Computed values

r²SCAN run on Y2FeGa6 (space group Fm-3m, no. 225) finished: lowest optical phonon frequency at Γ (imaginary shown as negative) = 89.64 cm⁻¹
PBEsol+DMFT run on niobium (Nb) (space group Fd-3m, no. 227) finished: long-time d-shell moment in the paramagnet (maximum over sites) = 0.103 μB, largest instantaneous d-shell moment m_inst = 1.772 μB, mass enhancement m*/m = 1.106